Calculated properties

| crystal | symmetry | case | theory | remark | result | expt. |
|---|---|---|---|---|---|---|
| TiTa2Mo | Pm-3m | - | PBEsol | - | electronic DOS in a window of about ±0.4 eV centered on the Fermi energy 1.346 states/eV per atom; relative energy E_rel (reference: Fm3̄m ordering) -1.347 meV/atom | - |
| Cu₄CdS₅ | I4̄ | in the MnCu₄S₅ lattice | LDA | - | electronic DOS in a window of about ±0.2 eV centered on the Fermi energy 0.675 states/eV per atom | - |
| ordered W₀.₇₅Mo₀.₂₅O₃ | I4mm | at 12 GPa | MS2 | doubtful | me* 0.24 mₑ | - |
| Mn₂TiSe₆ | P3̄m1 | at 3 GPa | rMS-RPBEl | - | calculated E_gap 0.00 eV | - |
| tungsten digermanide (WGe₂) | I4/mmm | (110) in-plane biaxial strain of +2.4% | HSE06 | - | calculated E_gap 0.00 eV | - |
| MnFe3PdNi5 | Pmm2 | - | LDA | - | electronic DOS in a window of about ±0.2 eV centered on the Fermi energy 1.188 states/eV per atom; spin polarization P close to the Fermi level -2.32 %; maximum local spin moment 2.555 Bohr magnetons | - |
| Ag₃Ni₁₂Mn | P4/mmm | - | PET-OMat-S (machine-learned potential) | - | G_VRH 69.60 GPa; Young's modulus (Voigt–Reuss–Hill average) 183.0 GPa; single-crystal elastic constant C11 218.2 GPa; single-crystal elastic constant C12 140.0 GPa; single-crystal elastic constant C13 136.5 GPa; single-crystal elastic constant C33 217.6 GPa | - |
| AgLi₂NaI₄ | I4̄ | - | PBEsol | - | average volume per atom 34.8 A^3/atom | - |
| C10H4Cl2N4Te4 | P21/c | - | r2SCAN+D3(BJ) | - | calculated direct band gap 0.785 eV | - |
| PtCo3Al4 | P4/mmm | - | HSE06 | doubtful: it includes the strain energy of another functional's geometry | heat of formation -0.61 eV atom⁻¹ | - |
| CuCoIrTi | F4̄3m | - | MACE-MPA-0 (machine-learned potential) | without LO-TO splitting | ω_max(Γ) 216 1/cm | - |
| Zr4Pt2NiPd | Pm | +0.8% biaxial strain in the (001) plane | HSE06 | - | average volume per atom 18.4 A^3/atom | - |
| CoPt₂TiGe₂ | P6̄m2 | at 3 GPa | PET-OMat-S (machine-learned potential) | - | average volume per atom 14.6 A^3/atom | - |
| C6H8Cl2N2Pd | P2/c | - | BEEF-vdW | - | me* 1.77 mₑ | - |
| orthorhombic tridymite (silica) | C222₁ | - | HISS | - | calculated E_gap 8.38 eV | SiO2 (phase not stated): band gap = 9.0 eV (300 K) |
| Pt₃PdSe₈ | R3̄ | - | PBEsol | - | electronic DOS in a window of about ±0.4 eV centered on the Fermi energy 0.587 states/eV per atom | - |